Calculated properties

Task: estimate the r²SCAN+rVV10//rev-vdW-DF2 result for adsorbed Al(CH₃O)(CH₃)₂ on Al-terminated Al₃Ta(110) (remark: the same calculation in rev-vdW-DF2 missed its lab check on binding energies).
Answer: harmonic ΔG_ads at 200 °C, 10 Pa -0.77 eV, harmonic ΔG_ads at 300 °C, 10 Pa -0.48 eV and harmonic ΔG_ads at 400 °C, 10 Pa -0.18 eV

Q: What does PBE0-D4//rev-vdW-DF2 give for gaseous Hf2I8 in the saturated vapor over solid HfI4 (chain structure, C2/c, Z = 4 (primitive cell)) (remark: the same calculation in rev-vdW-DF2 missed its lab check on differences between like compounds; melting and decomposition are ignored; the crystal's vibrations may need more k-points)?
A: The yi at T_sat(1 Torr) is 9.9e-08.